{"formula": "Pb2ScTaS6", "sg": "C2/m, #12", "case": "-0.5% uniaxial deformation along [100]", "xc": "PBE", "longest center-to-vertex distance in the S coordination polyhedron [Å]": 2.577, "mean ε_trans [%]": 0.178}